Compound & Symmetry & System & Functional & Volume [Å³ per atom] \\
\hline
tetragonal V$_3$Cr$_5$ & #123 & biaxially strained by +2% in the (110) plane & SevenNet-0 (machine-learned potential) & 12.1 \\